| crystal | theory | minimum adsorbate–surface Hf–N distance [angstrom] | shortest bond between an Hf atom of the adsorbate and an Hf atom of the surface [angstrom] | minimum adsorbate–surface F–Hf distance [angstrom] | adsorbate Hf–F bond length [angstrom] |
|---|---|---|---|---|---|
| HfF2* on Hf/N-terminated HfN(100) | rev-vdW-DF2 | 2.04 | 3.13 | 2.28 | 2.04 |